{"formula": "AuCu2O4", "sg": "C2/c, #15", "xc": "r²SCAN+U+rVV10", "formation energy [eV per atom]": -0.47}
{"formula": "PtSbAs", "sg": "P213", "xc": "r²SCAN+rVV10", "formation energy [eV per atom]": -0.55}
{"formula": "ilmenite-type BiNaO3", "xc": "HSE06", "formation energy [eV per atom]": -1.10}
{"formula": "Hf5Ca12GeO24", "sg": "P2/m, #10", "xc": "r2SCAN", "formation energy [eV per atom]": -3.38}
{"formula": "KSr2Cr4P4", "sg": "P4mm", "xc": "r²SCAN+rVV10", "formation energy [eV per atom]": -0.72}
{"formula": "Ti2HfN3", "sg": "C2/m, #12", "xc": "r2SCAN", "formation energy [eV per atom]": -1.91}
{"formula": "pyroxmangite (MnSiO3)", "sg": "P-1", "measured": "MnSiO3 (rhodonite, P-1): formation enthalpy -1320.9 kJ/mol (298.15 K)", "xc": "r²SCAN+U", "formation energy [eV per atom]": -2.71}
{"formula": "K2LiCuTe2", "sg": "P-4m2", "xc": "HSE06+D3", "formation energy [eV per atom]": -0.98}
{"formula": "AlW2B2", "sg": "P4/mbm, #127", "xc": "r2SCAN", "formation energy [eV per atom]": -0.34}
{"formula": "antiperovskite InNi3N", "xc": "r2SCAN", "formation energy [eV per atom]": -0.14}
{"formula": "V8Al5Ga4Zn14CuN32", "sg": "P1, #1", "xc": "r2SCAN", "formation energy [eV per atom]": -0.75}
{"formula": "ordered MgSe0.5S0.5", "sg": "R-3m, #166", "xc": "r2SCAN", "formation energy [eV per atom]": -1.56}